First-principles data

Compound  Space group  Case  Functional  Remark  Result  observed
FeMo  Cmme, #67  uniaxial strain ∥ [100]: +2%, transverse dimensions constant  PBEsol  -  mean nearest-neighbour distance 2.505 Å; shortest Mo nearest-neighbour distance 2.583 Å; longest Mo bond length in the first coordination shell 3.165 Å  -
strontium aluminum tantalate  P4/mmm, #123  biaxial ε∥ = -1%, (001) plane  PBEsol  doubtful  me* 0.39 mₑ  -
BiSb₃Te₆  R3m, #160  biaxial ε∥ = -3%, (0001) plane  PBE+D3(BJ)  -  cell length a 4.174 Å; c-axis lattice parameter 61.65 Å; mass per unit volume 7.176 g/cm3; mean nearest-neighbour distance 3.023 Å; shortest Bi nearest-neighbour distance 3.037 Å; longest Bi bond length in the first coordination shell 3.212 Å  -
Co₅Fe₄Pt  Cmmm, #65  -  LDA  -  density of states N(E) averaged over approximately EF ± 0.2 eV 1.048 states/eV per atom; near-EF spin polarization -62.80 %; maximum atom-resolved spin moment 2.612 Bohr magnetons  -
CuPb₄S₄Se₄  R3m, #160  -  PBE+D3  -  density of states N(E) averaged over approximately EF ± 0.4 eV 0.466 states/eV per atom  -
TiPdSi2  P21/m  -1.2% biaxial strain in the (100) plane  PET-OMAD-S (machine-learned potential)  -  volume 14.5 Å3/atom  -
Co₄Li₂ScTa  R3̄m, #166  -  PBEsol  -  density of states N(E) averaged over approximately EF ± 0.2 eV 0.773 states/eV per atom  -
ordered W₀.₅Mo₀.₅O₃  Imma, #74  biaxial ε∥ = +3%, (001) plane  HSE06@PBE  -  computed band-gap energy 1.72 eV  -
Li2TaSbO6  R3  -  vdW-DF-C09  doubtful  directional harmonic mean hole mass ⟨1/mh*⟩⁻¹ 2.148 mₑ  -
Pd3Ni3GeSi2  P-6  +1.5% biaxial strain in the (0001) plane  SCAN  -  density of states N(E) averaged over approximately EF ± 0.2 eV 0.249 states/eV per atom  -
Cr₅Te₈  P3̄m1, #164  1 GPa  PBE  -  density of states N(E) averaged over approximately EF ± 0.4 eV 0.457 states/eV per atom; near-EF spin polarization 60.35 %; maximum atom-resolved spin moment 2.978 Bohr magnetons  -
zinc-blende SiGe  F-43m  -1.2% biaxial strain in the (110) plane  HSE06  -  computed band-gap energy 1.03 eV  Si0.5Ge0.5 (alloy, amorphous): optical gap = 1.43 eV (film, hydrogenated a-Si,Ge:H, about 50 at.% Ge, magnetron sputtered, Tauc plot)
ordered YAl₀.₅Ga₀.₅O₃  R3, #146  -  MACE-MPA-0 (machine-learned potential)  -  G_VRH 77.12 GPa; E_VRH 190.7 GPa; elastic stiffness constant C11 318.1 GPa; elastic stiffness constant C12 147.4 GPa; elastic stiffness constant C13 60.55 GPa; elastic stiffness constant C33 109.8 GPa  -
B₄NPSb₂  R3m, #160  -  PBE  -  ΔHf 0.40 eV atom⁻¹  -
BrNTa  P3̄m1, #164  -  PBE  -  density of states N(E) averaged over approximately EF ± 0.4 eV 0.523 states/eV per atom  -
ordered Ge₁.₅Si₁.₅N₄  R3, #146  biaxial ε∥ = +1.2%, (101̄0) plane  PBE  -  volume 10.8 Å3/atom  -